Simulation summary

compound  system  method  remark  result
RhCl3* + H* → RhCl2* + HCl* on Si-terminated RhSi(011) (MnP-type, b < a < c)  -  harmonic transition-state theory on rev-vdW-DF2  this method missed its lab check on barriers; the saddle is only one stage's, and another may be higher; DFT didn't follow the whole path  log10 of the forward rate constant in s⁻¹ (200 °C, per site at unit coverages) 5.6; log10 of the forward rate constant in s⁻¹ (300 °C, per site at unit coverages) 7.0; log10 of the forward rate constant in s⁻¹ (400 °C, per site at unit coverages) 8.0; log10 of the backward rate constant in s⁻¹ (300 °C, per site at unit coverages) 9.4
reaction Rh(acac)* + O* → Rh* + CH3C(O)2CHC(CH3)O* on Rh(211)  acac: acetylacetonate  harmonic transition-state theory on optB88-vdW//rev-vdW-DF2  the same calculation in rev-vdW-DF2 missed its lab check on barriers  log10 of the forward rate constant in s⁻¹ (200 °C, per site at unit coverages) -4.1; log10 of the forward rate constant in s⁻¹ (300 °C, per site at unit coverages) -1.1; log10 of the forward rate constant in s⁻¹ (400 °C, per site at unit coverages) 0.9; log10 of the backward rate constant in s⁻¹ (300 °C, per site at unit coverages) 8.4
reaction Ru(Me-amd)2(CO)2* + O* → Ru(CH3NC(CH3)NCH2)(Me-amd)(CO)2* + OH* on Ru(10-11)  Me-amd: N,N'-dimethylacetamidinate  harmonic transition-state theory on optB88-vdW//rev-vdW-DF2  the same calculation in rev-vdW-DF2 missed its lab check on barriers; a lower path, on which other bonds change too, may exist  log10 of the forward rate constant in s⁻¹ (200 °C, per site at unit coverages) -1.8; log10 of the forward rate constant in s⁻¹ (300 °C, per site at unit coverages) 0.6; log10 of the forward rate constant in s⁻¹ (400 °C, per site at unit coverages) 2.4; log10 of the backward rate constant in s⁻¹ (300 °C, per site at unit coverages) 2.2
elementary step MoBr4* + * → MoBr3* + Br* on Mo(110)  -  harmonic transition-state theory on rev-vdW-DF2  this method missed its lab check on barriers; the path may rise further; it probably has a faster way to split; only an estimate, as no saddle converged; a reactant or product has no intact minimum; further bonds break past the saddle  log10 of the forward rate constant in s⁻¹ (200 °C) 12.1; log10 of the forward rate constant in s⁻¹ (300 °C) 12.1; log10 of the forward rate constant in s⁻¹ (400 °C) 12.1; log10 of the reaction probability per collision from the gas (300 °C) 0.0
Co/Si-terminated CoSi(100): SiH2OC(CH3)(CHC(CH3)(O))* -> acac* + SiH2*  acac: acetylacetonate  harmonic transition-state theory on optB88-vdW//rev-vdW-DF2  the same calculation in rev-vdW-DF2 missed its lab check on barriers; further bonds break past the saddle  log10 of the forward rate constant in s⁻¹ (200 °C) 0.9; log10 of the forward rate constant in s⁻¹ (300 °C) 3.1; log10 of the forward rate constant in s⁻¹ (400 °C) 4.6; log10 of the backward rate constant in s⁻¹ (300 °C, per site at unit coverages) 7.3
the reaction SiClI3* → SiI3* + Cl* on Si-terminated TiSi(210) (axes b < c < a)  -  harmonic transition-state theory on optB88-vdW//rev-vdW-DF2  the same calculation in rev-vdW-DF2 missed its lab check on barriers; an adsorbate has partly split; an earlier saddle may be higher; it probably has a faster way to split; no saddle was found on the path  log10 of the forward rate constant in s⁻¹ (200 °C) 12.4; log10 of the forward rate constant in s⁻¹ (300 °C) 12.6; log10 of the forward rate constant in s⁻¹ (400 °C) 12.8; log10 of the backward rate constant in s⁻¹ (300 °C, per site at unit coverages) 6.5
H atom transfer from adsorbed CH4 to the Si-terminated CoSi2(111) surface, leaving CH3*  -  harmonic transition-state theory on r²SCAN+rVV10//rev-vdW-DF2  the same calculation in rev-vdW-DF2 missed its lab check on barriers; the barrier may be too low, as DFT didn't follow the whole path  log10 of the forward rate constant in s⁻¹ (200 °C) -1.5; log10 of the forward rate constant in s⁻¹ (300 °C) 0.4; log10 of the forward rate constant in s⁻¹ (400 °C) 1.7; log10 of the backward rate constant in s⁻¹ (300 °C, per site at unit coverages) -0.2; log10 of the reaction probability per collision from the gas (300 °C) -10.7
CH3OH(a) → CH3(a) + OH(a) at the Si-terminated Mo3Si(110) surface  -  harmonic transition-state theory on rev-vdW-DF2  this method missed its lab check on barriers  log10 of the forward rate constant in s⁻¹ (200 °C) -0.7; log10 of the forward rate constant in s⁻¹ (300 °C) 1.8; log10 of the forward rate constant in s⁻¹ (400 °C) 3.5; log10 of the backward rate constant in s⁻¹ (300 °C, per site at unit coverages) -9.4; log10 of the reaction probability per collision from the gas (300 °C) -8.6
H atom transfer from adsorbed CH3N(CH2)CH3 to the Al-terminated Al3Ti(110) surface, leaving CH3N(CH)CH3*  -  harmonic transition-state theory on optB88-vdW//rev-vdW-DF2  the same calculation in rev-vdW-DF2 missed its lab check on barriers  log10 of the forward rate constant in s⁻¹ (200 °C) 3.8; log10 of the forward rate constant in s⁻¹ (300 °C) 5.4; log10 of the forward rate constant in s⁻¹ (400 °C) 6.6; log10 of the backward rate constant in s⁻¹ (300 °C, per site at unit coverages) 9.6
CCC* + C* formation from the star isomer of C4* on the (111) surface of iridium  star-C4: three bare carbon atoms around a fourth  harmonic transition-state theory on r²SCAN+rVV10//rev-vdW-DF2  the same calculation in rev-vdW-DF2 missed its lab check on barriers  log10 of the forward rate constant in s⁻¹ (200 °C) 6.0; log10 of the forward rate constant in s⁻¹ (300 °C) 7.3; log10 of the forward rate constant in s⁻¹ (400 °C) 8.2; log10 of the backward rate constant in s⁻¹ (300 °C, per site at unit coverages) 2.4
the reaction Ti(NH)Cl2* + H* → Ti(NH)Cl* + HCl* on N/Ti-terminated TiN(100)  -  harmonic transition-state theory on RPBE//rev-vdW-DF2  the path may rise further; a much lower path may exist; only an estimate, as no saddle converged; a reactant or product has no intact minimum  log10 of the forward rate constant in s⁻¹ (200 °C, per site at unit coverages) -17.7; log10 of the forward rate constant in s⁻¹ (300 °C, per site at unit coverages) -12.5; log10 of the forward rate constant in s⁻¹ (400 °C, per site at unit coverages) -8.9
the reaction chain-C6* → 2 CCC* on Si-terminated tetragonal MoSi2(112)  chain-C6: a chain of bare carbon atoms  harmonic transition-state theory on optB88-vdW//rev-vdW-DF2  the same calculation in rev-vdW-DF2 missed its lab check on barriers  log10 of the forward rate constant in s⁻¹ (200 °C) -13.2; log10 of the forward rate constant in s⁻¹ (300 °C) -8.5; log10 of the forward rate constant in s⁻¹ (400 °C) -5.1